formula	case	functional	remark	areal density of contacts from the film's Zr to the electrode's W [per nm²]	shortest length of contacts from the film's Zr to the electrode's W [Å]	mean length of contacts from the film's Zr to the electrode's W [Å]	areal density of contacts from the film's Hf to the electrode's W [per nm²]	shortest length of contacts from the film's Hf to the electrode's W [Å]	mean length of contacts from the film's Hf to the electrode's W [Å]
zero-bias MIM junction of FE Hf0.5Zr0.5O2(001) (Pca2_1) with W(110) on both sides	8 cation planes thick, ordered alloy, bcc W strained to fit the film, abrupt single-domain model, polarization counted from cubic fluorite, with 1/2 O removed and 1/2 F added for each outermost cation at its top interface, polarized away from the top interface, at the interface that the polarization points away from	r2SCAN+rVV10	not checked against measurements	11.4	2.91	3.46	11.4	2.92	3.53